Calculated properties

Pd3Cu3Ag [P63/m] | r2SCAN | Cu NQCC (absolute value) 7.43 MHz | maximum copper nuclear quadrupole resonance (NQR) frequency 4.19 MHz | electric field gradient Vzz at Ag 2.88 ×10²¹ V/m² | electric field gradient asymmetry η at the silver nucleus 0.00
V₄TiFeO₁₂ [C2] | r2SCAN+U shifted to the HSE06 gap | refractive index (589 nm, nearly ⊥ bc plane) 2.32 | refractive index at 589 nm at 9° to the c axis 2.44 | nb(589 nm) 2.55
C₁₄H₁₀N₄O₃ [P-1] | r2SCAN+rVV10 | electron mass 27° off the [1−1−1] direction 6.4 m₀ | electron mass 19° off the [101] direction 8.9 m₀ | electron effective mass at 15° from the b axis 16 m₀
C₁₀H₂₀N₂O₃ [P1] | r2SCAN+rVV10 | E_hull 94 meV/atom | atomisation energy per atom 4.40 eV per atom | volumetric mass density 1.24 g/cm³
ordered SrMg₀.₅Zn₁.₅Al₂ [P-4m2] | r2SCAN | λ at the reflectance dip 520 nm | R_min at the reflectivity dip 53 %
Sc4GaGeO [Cmcm] | r2SCAN | volume magnetization μ0M 0.085 T | spin polarization P at the Fermi energy 76 %
ZnBa₂F₆ [Cmce] | r2SCAN | mean atoms-in-molecules (AIM) charge on Ba 1.72 e | mean atoms-in-molecules (AIM) charge on Zn 1.49 e | mean atoms-in-molecules (AIM) charge on F -0.82 e
MnSiN2 [Pna21] | r2SCAN | band gap pressure coefficient -13.0 meV/GPa | calculated V(dE_g/dV) 2.51 eV | calculated rate of change of the minimum vertical gap with the natural logarithm of volume 2.48 eV | logarithmic derivative of the magnetic moment with respect to volume 0.30 | B 193 GPa